{"formula": "CH3C(O)O adsorbed on the Mo (110) facet", "xc": "rev-vdW-DF2", "shortest interfacial C–Mo bond, adsorbate C to surface Mo [Å]": 2.27, "shortest interfacial O–Mo bond, adsorbate O to surface Mo [Å]": 2.14, "intra-adsorbate C–H bond length [Å]": 1.10, "d_C–C of the adsorbed species [Å]": 1.50, "max. C-O bond length (adsorbate) [Å]": 1.38}